Computed values

SrIn2Bi2 (P63/mmc); r²SCAN+rVV10; magnetic moment 0.00 μB per atom
RbK2OCl (P4/mbm); r²SCAN+rVV10; magnetic moment 0.00 μB per atom
Zn$_{8}$Fe$_{4}$SbO$_{4}$(PO$_{4}$)$_{7}$ (P1); r²SCAN+U (remark: the magnetic order is undecided); magnetic moment 0.31 μB per atom
BaMnS$_{2}$ (Pnma); DFT-r2SCAN; magnetic moment 0.00 μB per atom
ThMg$_{2}$Pd$_{5}$ (I4/mmm); DFT-r2SCAN; magnetic moment 0.00 μB per atom
Zn5Se4S (R3m); DFT-HSE06; magnetic moment 0.00 μB per atom
Cs2Zr(BO3)2 (R-3m); DFT-r2SCAN; magnetic moment 0.00 μB per atom
Y$_{4}$C (P-3m1); DFT-r2SCAN (remark: the magnetic order is undecided); magnetic moment 0.32 μB per atom